Task: estimate the HSE06 result for the Mn_Zr defect in HfZrO4 [P21, no. 4] (chemically ordered alloy).
Answer: distance between Mn and its nearest neighbor O in the 0 charge state 1.87 Å, Δr(Mn) from the lattice site, q = 0 0.33 Å, distance between Mn and its nearest neighbor O in the -1 charge state 1.91 Å, Δr(Mn) from the lattice site, q = -1 0.25 Å, distance between Mn and its nearest neighbor O in the -2 charge state 2.07 Å and Δr(Mn) from the lattice site, q = -2 0.11 Å